Simulation summary

| Compound | Symmetry | Method | Formation energy [eV per atom] |
|---|---|---|---|
| CuCoMnF6 | C2/c | r2SCAN+U | -2.33 |